compound	system	theory	remark	result
clean dimer-reconstructed Si(001)-2×1, four dimers per supercell	reaction SiH2Cl2(g) → SiHCl2* + H* (dissociative adsorption) at the two atoms of one dimer (bare Si and bare Si), 1.18 nm² supercell	HSE06-D3(BJ)//r²SCAN+rVV10	r2SCAN+rVV10 missed its lab check on barriers; a barrierless path may exist	ΔE‡ (from the adsorbed state) 0.34 eV; transition-state energy relative to the separated reactants -0.26 eV; reverse reaction barrier 2.36 eV; energetic span δE, max(E_j − E_i) with state j after state i 0.34 eV
amorphous SiO2 slab carrying 4.1 F atoms per nm² of surface	etch step (*O)2SiF2 + HF(g) + HF(g) → (*O)SiF3 + *OH + HF(g) (HF breaking the Si-O back bond, with a second HF as the proton's relay), fourfold-coordinated Si, initially 1.56/1.58 Å from its F neighbors and 1.60/1.61 Å from its O neighbors, 1.61 Å bond dissociates, 1.45 nm² simulation cell	RPBE//r²SCAN+rVV10	r2SCAN+rVV10 missed its lab check on barriers; a lower adsorbed state, with the proton already passed, may exist; one patch of a glass that a learned potential made; one site of one small amorphous model; the surface is metastable, as it has a lower form	barrier height ΔE‡ above the adsorbed pre-reaction complex 0.61 eV; largest forward energy span between any two states of the reaction profile, including desorption 0.73 eV
Si0.5Ge0.5(100)-(2×1) with the dangling bond of each dimer atom saturated by one H	reaction Ge-H* + AsH3 → Ge-AsH2* + H2, surface cell area 1.22 nm²	optB88-vdW//r²SCAN+rVV10	r2SCAN+rVV10 missed its lab check on barriers; one random arrangement of the alloy	barrier height measured from the adsorbed state 1.69 eV; transition-state energy relative to the separated reactants 1.42 eV
β-Si3N4(0001) with 6.0 OH and 6.0 NH per nm²	reaction O-H* + MoCl5 → O-MoCl4* + HCl, 1.50 nm² cell	rev-vdW-DF2//r²SCAN+rVV10	r2SCAN+rVV10 missed its lab check on barriers; a higher saddle may lie on the way; includes a surface proton's move; the slab has a lower form	barrier height measured from the adsorbed state 1.57 eV
amorphous WO3 with 4.1 OH per nm² (a model of tungsten's native oxide), carrying the product of O-H* + MoO2Cl2 → O-MoO2Cl* + HCl	reaction MoO2Cl* + H2 → MoHO2* + HCl, surface cell area 1.46 nm²	optB88-vdW//r²SCAN+rVV10	not checked against measurements; a lower path may exist; one patch of a glass that a learned potential made; the precursor's own reaction is doubtful	barrier height measured from the adsorbed state 1.38 eV; transition-state energy relative to the separated reactants 1.34 eV
hydroxylated (0001) surface of wurtzite ZnO with 5.6 bridging OH groups per nm²	reaction HfCl4 → HfCl3* + Cl*, surface cell area 1.08 nm²	optB88-vdW//r²SCAN+rVV10	r2SCAN+rVV10 missed its lab check on barriers; includes a rearrangement of the surface; the polar slab has an unscreened field	barrier height measured from the adsorbed state 0.47 eV
clean Cu(111) surface	reaction BuSH → SBu* + H* (by S-H scission; BuSH = butanethiol), surface cell area 0.88 nm²	r²SCAN+rVV10	this method missed its lab check on barriers	barrier height measured from the adsorbed state 0.41 eV; transition-state energy relative to the separated reactants -0.73 eV
clean W(110) surface	reaction iPrOH → C3H7O* + H* (by C-H scission; iPrOH = isopropanol), surface cell area 1.13 nm²	optB88-vdW//r²SCAN+rVV10	r2SCAN+rVV10 missed its lab check on barriers; a lower path may exist	barrier height measured from the adsorbed state 0.77 eV; transition-state energy relative to the separated reactants -0.32 eV